First-principles data

When LiCl in P63mc, #186 is calculated with RPA on RPBE's orbitals, for r2SCAN+rVV10's lowest face, the surface energy in the random phase approximation is 0.30 J m-2. We ran RPA on RPBE's orbitals, for r2SCAN's lowest face on Hf2CN in R-3m, #166 and found that its surface energy in the random phase approximation is 1.98 J m-2. We ran RPA on RPBE's orbitals, for r2SCAN's lowest face on B20 RhSi in P213, #198 and found that its surface energy in the random phase approximation is 1.84 J m-2. When GaZn2Nb in P4/mmm, #123 is calculated with RPA on RPBE's orbitals, for r2SCAN+rVV10's lowest face, the surface energy in the random phase approximation is 1.89 J m-2. We ran RPA on RPBE's orbitals, for r2SCAN's lowest face on ilmenite-type ZnGeO3 in R-3 and found that its surface energy in the random phase approximation is 0.60 J m-2. When VTi2C3 in P-3m1, #164 is calculated with RPA on RPBE's orbitals, for r2SCAN's lowest face, the surface energy in the random phase approximation is 1.83 J m-2. When delafossite YCuO2 in R-3m is calculated with RPA on RPBE's orbitals, for r2SCAN's lowest face, the surface energy in the random phase approximation is 0.89 J m-2. We ran RPA on RPBE's orbitals, for r2SCAN's lowest face on AcB6 in Pm-3m, #221 and found that its surface energy in the random phase approximation is 1.67 J m-2. When In2Ni2La in C2/m, #12 is calculated with RPA on RPBE's orbitals, for r2SCAN+rVV10's lowest face, the surface energy in the random phase approximation is 1.10 J m-2. We ran RPA on RPBE's orbitals, for r2SCAN's lowest face on 3R-InCuO2 and found that its surface energy in the random phase approximation is 0.88 J m-2. When Au2Sc in I4/mmm, #139 is calculated with RPA on RPBE's orbitals, for r2SCAN's lowest face, the surface energy in the random phase approximation is 1.47 J m-2. When D022 Ni3Nb is calculated with RPA on RPBE's orbitals, for r2SCAN's lowest face, the surface energy in the random phase approximation is 2.60 J m-2. We ran RPA on RPBE's orbitals, for r2SCAN's lowest face on Ga2Y in P6/mmm, #191 and found that its surface energy in the random phase approximation is 1.31 J m-2. We ran RPA on RPBE's orbitals, for r2SCAN's lowest face on CaF2 in Fm-3m and found that its surface energy in the random phase approximation is 0.48 J m-2. When Ti3MgN4 in Pm-3m, #221 is calculated with RPA on RPBE's orbitals, for r2SCAN+rVV10's lowest face, the surface energy in the random phase approximation is 1.51 J m-2. We ran RPA on RPBE's orbitals, for r2SCAN's lowest face on Zr2ScSb in Cmcm, #63 and found that its surface energy in the random phase approximation is 1.02 J m-2. We ran RPA on RPBE's orbitals, for r2SCAN's lowest face on PdSr in Cmcm, #63 and found that its surface energy in the random phase approximation is 0.55 J m-2. When Sc2SiTe in R-3m, #166 is calculated with RPA on RPBE's orbitals, for r2SCAN's lowest face, the surface energy in the random phase approximation is 0.80 J m-2. We ran RPA on RPBE's orbitals, for r2SCAN's lowest face on L12 InMg3 and found that its surface energy in the random phase approximation is 0.63 J m-2. We ran RPA on RPBE's orbitals, for r2SCAN's lowest face on B2 AlNi in Pm-3m, #221 and found that its surface energy in the random phase approximation is 1.82 J m-2. When zinc-blende GaAs is calculated with RPA on RPBE's orbitals, for r2SCAN's lowest face, the surface energy in the random phase approximation is 0.86 J m-2. We ran RPA on RPBE's orbitals, for r2SCAN's lowest face on alpha-AlO2H and found that its surface energy in the random phase approximation is 0.73 J m-2. When ThCu2Ge2 in I4/mmm is calculated with RPA on RPBE's orbitals, for r2SCAN's lowest face, the surface energy in the random phase approximation is 1.12 J m-2. When Li2NaSb in Fm-3m, #225 is calculated with RPA on RPBE's orbitals, for r2SCAN+rVV10's lowest face, the surface energy in the random phase approximation is 0.53 J m-2. We ran RPA on RPBE's orbitals, for r2SCAN's lowest face on SrLiP in P63/mmc, #194 and found that its surface energy in the random phase approximation is 0.78 J m-2. We ran RPA on RPBE's orbitals, for r2SCAN+rVV10's lowest face on Tl2BaSb in P4mm, #99 and found that its surface energy in the random phase approximation is 0.46 J m-2. We ran RPA on RPBE's orbitals, for r2SCAN's lowest face on AlCoSi in P21/m, #11 and found that its surface energy in the random phase approximation is 1.41 J m-2. When MoAl2 in Cmcm is calculated with RPA on RPBE's orbitals, for r2SCAN's lowest face, the surface energy in the random phase approximation is 1.92 J m-2. When Al4RhLu2Si2 in I4/mmm, #139 is calculated with RPA on RPBE's orbitals, for r2SCAN's lowest face, the surface energy in the random phase approximation is 1.32 J m-2. When L12 Al3Sc in Pm-3m, #221 is calculated with RPA on RPBE's orbitals, for r2SCAN+rVV10's lowest face, the surface energy in the random phase approximation is 1.40 J m-2. We ran RPA on RPBE's orbitals, for r2SCAN+rVV10's lowest face on B2 ScPt in Pm-3m and found that its surface energy in the random phase approximation is 1.51 J m-2. We ran RPA on RPBE's orbitals, for r2SCAN's lowest face on bcc V and found that its surface energy in the random phase approximation is 2.49 J m-2.